Calculated properties

polar orthorhombic Hf0.75Zr0.25O2 with Ti substituting for 6.25% of the cations, mechanically free, single SQS configuration Hf23Zr7Ti2O64, uniform polarization flip, spacer layers turn polar and polar layers turn into spacers by DFT (PBEsol) (remark: not checked against measurements) → ΔE between final and initial polarization states, E_final − E_initial, with dopants kept on their original sites -1.1 meV per formula unit, ferroelectric polarization Ps along c, half of the total reversal 2P_s 54.4 μC cm⁻²
bare monoclinic HfO2(-111), Cl atom (bonded to 2 Hf of the surface) of reacted SOCl2 (split into ClOS (on Hf and O) and Cl (on Hf)), coverage 0.76 per nm² by r²SCAN on r²SCAN+rVV10 geometries (remark: other products may be lower) → ground-state Bader charge of Cl -0.67 e, Bader charge on core-ionised Cl, counting the hole's positive charge 0.02 e, gain in QTAIM electron population of the adsorbate due to the core hole (exaggerates the charge transfer) 0.24
second transition structure in the aqueous cleavage of the silicon-silicon bond of Si(OH)3-SiH(SiH3)2 (a cluster model of silicon) by OH⁻, 3 further explicit waters, etchant at 1 mol/L, associative path; at this point: Si-Si breaks by B3LYP-D4/C-PCM → interatomic distance r(Si-Si) for the bond to the departing group 2.751 Å, imag. freq. (abs. value) 127 cm⁻¹
gas-phase dissociation VCl3(NMe2) → VCl2(NMe2) + Cl by CCSD(T)//ωB97X-D3(BJ) (remark: not checked against measurements; some of this molecule's thresholds have a large triples correction; spin-contaminated) → BDE at 0 K 3.54 eV
IrSi (Pnma), Pt-on-Si substitution (Pt_Si) by PBEsol on r²SCAN geometries (remark: not checked against measurements) → solution energy of Pt relative to bulk Pt and bulk Si 3.00 eV
Ti (P6_3/mmc), C in an interstitial site at an edge ⟨a⟩ dislocation on the prismatic plane, Burgers vector b = 1/3⟨11-20⟩, dislocation line ∥ [0001], glide plane (1-100), defect spacing along the line 9.2 Å by DFT (PBEsol) → shortest interatomic distance to C at the core 2.07 Å, Löwdin charge on C at the dislocation core -0.89 e, core-centre distance of the minimum-energy site 6.8 Å, excess Voronoi volume of its most stable site in the clean dislocation core 4.0 %
gaseous Ir(HCOO)Cl2 by PBE0-D3(BJ)//ωB97X-D3(BJ) (remark: the singlet is spin-contaminated, so the true gap may be twice this; strong spin-orbit coupling is left out) → energy of the singlet state with respect to the triplet state 28.6 kJ mol⁻¹
gas-phase oxidative addition Rh(EtCp) + H2S → RhH(EtCp)(SH) by ωB97X-D3(BJ) → q_Hirshfeld(Rh) in the product 0.25 e